Formula  Method  Shortest Li-C distance to the leaving ligand in the reactant [Å]  Maximum Li–C bond distance to the dissociating ligand in the undissociated reactant [Å]  Total Mayer-Wiberg bond order to the leaving ligand  Atoms-in-molecules (AIM) charge on the leaving ligand in the reactant [e]  Electronic dissociation energy with fragments kept at their geometries in the reactant [kJ/mol]
the gas-phase reaction Li(iPrCp) → Li + iPrCp  PBE0-D3(BJ)  2.078  2.098  0.25  -0.87  359
gas-phase reaction Li(allyl) → Li + allyl  PBE0-D3(BJ)  2.020  2.067  0.29  -0.88  223